First-principles data

amorphous Al2O3 with 7.2 OH per nm², reaction [C2H5O]* + MoO2Cl2 → Cl* + [C2H5O]MoO2Cl at a full inhibitor layer of ethanol (bound by EtOH + OH* → C2H5O* + H2O; 5.4 per nm²), less one molecule per cell,, 1.11 nm² cell, gas at 10 Pa / transition-state theory on rev-vdW-DF2//r²SCAN+rVV10 (remark: not checked against measurements; one patch of a glass that a learned potential made; the slab has a lower form; with estimated vibrations) / Arrhenius activation energy of the reaction from the adsorbed state (400 °C) 0.53 eV / log10 of the rate constant of the reaction from the adsorbed state in s⁻¹ (400 °C) 9.5 / log10 of the reverse rate constant in s⁻¹ (400 °C) 10.4 / log10 of the reaction probability per collision (400 °C) -2.8
dissociation of adsorbed CH$_{3}$OH into CH$_{3}$O* and H* on Si-terminated C54 TiSi$_{2}$(111) / harmonic transition-state theory on r²SCAN+rVV10//rev-vdW-DF2 (remark: the same calculation in rev-vdW-DF2 missed its lab check on barriers) / log10 of the forward rate constant in s⁻¹ (200 °C) 9.0 / log10 of the forward rate constant in s⁻¹ (300 °C) 9.7 / log10 of the forward rate constant in s⁻¹ (400 °C) 10.2 / log10 of the backward rate constant in s⁻¹ (300 °C, per site at unit coverages) 1.7 / log10 of the reaction probability per collision from the gas (300 °C) -2.3